{"formula": "Cu2HfIn", "sg": "Fm-3m", "xc": "DFT (r2SCAN)", "remark": "not checked against measurements", "PDOS_In-s(E_F)/ΣPDOS(E_F) [%]": 1, "percentage In p character of the projected density of states at the Fermi level [%]": 14, "In d contribution to the projected density of states at the Fermi level [%]": 1}
{"formula": "tetragonal YC2", "sg": "I4/mmm", "xc": "DFT (r2SCAN)", "remark": "not checked against measurements", "Y d contribution to the projected density of states at the Fermi level [%]": 55, "PDOS_C-s(E_F)/ΣPDOS(E_F) [%]": 3, "percentage C p character of the projected density of states at the Fermi level [%]": 41}
{"formula": "Rh2As", "sg": "Fm-3m", "xc": "DFT (r2SCAN)", "remark": "not checked against measurements", "PDOS_Rh-s(E_F)/ΣPDOS(E_F) [%]": 3, "percentage Rh p character of the projected density of states at the Fermi level [%]": 4, "Rh d contribution to the projected density of states at the Fermi level [%]": 77, "PDOS_As-s(E_F)/ΣPDOS(E_F) [%]": 3, "percentage As p character of the projected density of states at the Fermi level [%]": 13}
{"formula": "MgPd5P", "sg": "P4/mmm", "xc": "DFT (r2SCAN)", "remark": "not checked against measurements", "percentage P p character of the projected density of states at the Fermi level [%]": 17}
{"formula": "B19 WIr", "sg": "Pmma", "xc": "DFT (r2SCAN)", "remark": "not checked against measurements", "PDOS_W-s(E_F)/ΣPDOS(E_F) [%]": 3, "percentage W p character of the projected density of states at the Fermi level [%]": 4, "W d contribution to the projected density of states at the Fermi level [%]": 54, "PDOS_Ir-s(E_F)/ΣPDOS(E_F) [%]": 2, "percentage Ir p character of the projected density of states at the Fermi level [%]": 5, "Ir d contribution to the projected density of states at the Fermi level [%]": 33}
{"formula": "Li2PtIn", "sg": "F-43m", "xc": "DFT (r2SCAN)", "remark": "not checked against measurements", "percentage In p character of the projected density of states at the Fermi level [%]": 54}
{"formula": "θ-TaN", "sg": "P-6m2", "xc": "DFT (r2SCAN)", "remark": "not checked against measurements", "Ta d contribution to the projected density of states at the Fermi level [%]": 96, "percentage N p character of the projected density of states at the Fermi level [%]": 4}
{"formula": "LaPt", "sg": "Cmcm", "xc": "DFT (r2SCAN)", "remark": "not checked against measurements", "PDOS_La-s(E_F)/ΣPDOS(E_F) [%]": 13, "percentage La p character of the projected density of states at the Fermi level [%]": 2, "La d contribution to the projected density of states at the Fermi level [%]": 62, "La-f fraction of the projected DOS at the Fermi energy [%]": 6, "PDOS_Pt-s(E_F)/ΣPDOS(E_F) [%]": 3, "percentage Pt p character of the projected density of states at the Fermi level [%]": 6}
{"formula": "D019 MoIr3", "xc": "DFT (r2SCAN)", "remark": "not checked against measurements", "PDOS_Mo-s(E_F)/ΣPDOS(E_F) [%]": 1, "percentage Mo p character of the projected density of states at the Fermi level [%]": 1, "Mo d contribution to the projected density of states at the Fermi level [%]": 29, "PDOS_Ir-s(E_F)/ΣPDOS(E_F) [%]": 2, "percentage Ir p character of the projected density of states at the Fermi level [%]": 3, "Ir d contribution to the projected density of states at the Fermi level [%]": 64}
{"formula": "LiRhAl2", "sg": "Fm-3m", "xc": "DFT (r2SCAN)", "remark": "not checked against measurements", "percentage Al p character of the projected density of states at the Fermi level [%]": 55, "Al d contribution to the projected density of states at the Fermi level [%]": 1}
{"formula": "SrPd5", "sg": "P6/mmm", "xc": "DFT (r2SCAN)", "remark": "not checked against measurements", "PDOS_Sr-s(E_F)/ΣPDOS(E_F) [%]": 1, "Sr d contribution to the projected density of states at the Fermi level [%]": 1, "PDOS_Pd-s(E_F)/ΣPDOS(E_F) [%]": 9, "percentage Pd p character of the projected density of states at the Fermi level [%]": 2, "Pd d contribution to the projected density of states at the Fermi level [%]": 87}
{"formula": "B2 RuAl", "sg": "Pm-3m", "xc": "DFT (r2SCAN)", "remark": "not checked against measurements", "PDOS_Ru-s(E_F)/ΣPDOS(E_F) [%]": 1, "percentage Ru p character of the projected density of states at the Fermi level [%]": 2, "Ru d contribution to the projected density of states at the Fermi level [%]": 86, "PDOS_Al-s(E_F)/ΣPDOS(E_F) [%]": 1, "percentage Al p character of the projected density of states at the Fermi level [%]": 10, "Al d contribution to the projected density of states at the Fermi level [%]": 1}